DFT results

Ga1 In1 O4 Zn1 in P2/m, O_{i}–Si_{Ga} center, Ga and Zn ordered in rows, charge +1, on the O site with 1 Ga at 1.94 Å and 3 In at 2.21 to 2.23 Å, atom: Zn with 5 O at 1.94 to 2.41 Å, 3.1 Å from the defect by DFT-r2SCAN => Bader charge of Zn (ground state) 1.33 e, change in the Bader charge of Zn (from the perfect crystal) 0.00 e
wurtzite ZnO in P63mc, vacancy of O next to interstitial H, charge +1, atom: Zn with 3 O at 1.91 Å, 2.3 Å from the defect by DFT-r2SCAN (remark: the H fills the vacancy) => Bader charge of Zn (ground state) 1.22 e, change in the Bader charge of Zn (from the perfect crystal) -0.05 e